Calculated properties

We ran r²SCAN+rVV10 on a free-standing (010) film of 5 cation layers cut from non-polar orthorhombic (Pbcn) ZrO2 (indexed on a 5.0 × 5.6 × 5.2 Å cell, bare) (remark: not checked against measurements; the Pbcn crystal isn't quite a minimum; it may have no barrier to the lower form; only metastable) and found that its cation layer 1–2 spacing (numbering from the higher-E_vac side) is 2.834 angstrom, its cation layer 2–3 spacing (numbering from the higher-E_vac side) is 2.823 angstrom, its cation layer 3–4 spacing (numbering from the higher-E_vac side) is 2.823 angstrom and its cation layer 4–5 spacing (numbering from the higher-E_vac side) is 2.831 angstrom.
We ran r²SCAN+rVV10 on a substrate-free Hf0.5Zr0.5O2 film with a thickness of 6 cation layers, cut parallel to the (001) plane of the polar Pca21 crystal (polar axis c, Hf and Zr in alternate planes, with 1 × (NH2⁻ added on the positive face and H⁺ added on the negative face) per 26 Å² cell) (remark: not checked against measurements) and found that its cation layer 1–2 spacing (numbering from the +P face) is 2.418 angstrom, its cation layer 2–3 spacing (numbering from the +P face) is 2.511 angstrom, its cation layer 3–4 spacing (numbering from the +P face) is 2.514 angstrom, its cation layer 4–5 spacing (numbering from the +P face) is 2.540 angstrom and its cation layer 5–6 spacing (numbering from the +P face) is 2.498 angstrom.
When a free-standing (100) slab of antipolar orthorhombic (Pbca) HfO2 with 8 cation layers (indexed on a 10.0 × 5.2 × 5.0 Å cell, bare) is calculated with r²SCAN+rVV10 (remark: not checked against measurements), the separation of cation layers 1 and 2 (layer 1 outermost, mean of the two faces) is 2.249 angstrom, the separation of cation layers 2 and 3 (layer 1 outermost, mean of the two faces) is 2.693 angstrom, the separation of cation layers 3 and 4 (layer 1 outermost, mean of the two faces) is 2.300 angstrom and the separation of cation layers 4 and 5 (layer 1 outermost, mean of the two faces) is 2.690 angstrom.